In2Li2SiSe6 (space group No. 9) | r²SCAN+rVV10 | bulk elastic modulus 28 GPa
W3BC (space group No. 63) | r2SCAN | bulk elastic modulus 354 GPa